crystal & space group & system & theory & calculated smallest direct gap [eV] \\
\hline
AlBInN3 & P2_1 & -3.6% uniaxial strain along [010] & PBEsol & 2.481 \\
MoTe4W & P-6m2 & - & vdW-DF-cx & 0.912 \\
CGe5Si6 & Cm & +5.4% shear strain between [001] and [010] & HSEsol & 0.912 \\
Ag2F5Li3 & Immm & -1.6% biaxial strain in the (001) plane & PBEsol & 1.008 \\